DFT results

We ran SevenNet-0 (machine-learned potential) on As1 In6 P4 Sb1 [Cm, #8] (-3% isotropic strain within the (010) plane) (remark: without LO-TO splitting) and found that its highest zone-center phonon is 321 cm⁻¹.
When Ba1 Cd2 Cs2 Se4 [C2/m, #12] (uniaxial strain ε = +1.2% along [100]) is calculated with DFT (PBEsol) (remark: without LO-TO splitting), the highest zone-center phonon is 193 cm⁻¹.
When Ge3Si5 [R3m] is calculated with PET-OMAD-S (machine-learned potential) (remark: without LO-TO splitting), the highest zone-center phonon is 483 cm⁻¹.
We ran hybrid DFT (HSE06) on Nb3 Sn2 W1 [Amm2, #38] (remark: without LO-TO splitting) and found that its highest zone-center phonon is 234 cm⁻¹.